La6As2P3Te (space group C2/m, monoclinic) by r²SCAN+rVV10 → mean Bader basin volume (La) 22.9 Å³, mean Bader basin volume (As) 36.0 Å³, mean Bader basin volume (P) 33.5 Å³, mean Bader basin volume (Te) 39.9 Å³
YSc2Sb (space group Cmcm) by r²SCAN+rVV10 → mean Bader basin volume (Y) 18.8 Å³, mean Bader basin volume (Sc) 18.9 Å³, mean Bader basin volume (Sb) 41.8 Å³
KTl2PbCl5 (space group Cmc2_1, orthorhombic) by r²SCAN+rVV10 → mean Bader basin volume (K) 21.0 Å³, mean Bader basin volume (Tl) 32.3 Å³, mean Bader basin volume (Pb) 24.3 Å³, mean Bader basin volume (Cl) 33.5 Å³
Ni2W(CN)8 (space group I4/mcm, tetragonal) by r2SCAN → mean Bader basin volume (Ni) 13.2 Å³, mean Bader basin volume (W) 10.7 Å³, mean Bader basin volume (C) 10.1 Å³, mean Bader basin volume (N) 18.8 Å³